Computed values

optB86b-vdW gives 3L-WS₂ in the AbA-BcB-AbA configuration (sites lettered from the bottom, anions in capitals) (remark: not checked against measurements) a ΔV (electrostatic potential averaged over atomic sites, layer 2 − layer 1, counted from the bottom) of -48.7 mV and a ΔV (electrostatic potential averaged over atomic sites, layer 3 − layer 2, counted from the bottom) of 48.7 mV.